formula  symmetry  method  remark  result
yttrium gallium oxide (Y4Ga2O)  I4/mmm, tetragonal  HSE06  without LO-TO splitting  top optical phonon 461 cm⁻¹
La6SnSiC2  Fm-3m, cubic  HSE06  -  computed band gap 0.00 eV